formula, symmetry, functional, result
Ag2SrSiSe2S2, C2, HSE06, theoretical energy band gap 1.38 eV
In3NiSr3Ge2, P-62m, r2SCAN, real part of the dielectric function at 633 nm -1.4; ε″(633 nm) 25
PtPdSrBa, Amm2, r2SCAN, density of states at the Fermi level with spin-orbit coupling 0.11 per eV per atom
GaK, Pnma, r2SCAN, single-crystal elastic constant C11 27.2 GPa; single-crystal elastic constant C12 -0.7 GPa; single-crystal elastic constant C13 11.2 GPa; single-crystal elastic constant C22 80.3 GPa; single-crystal elastic constant C23 1.4 GPa; single-crystal elastic constant C33 26.7 GPa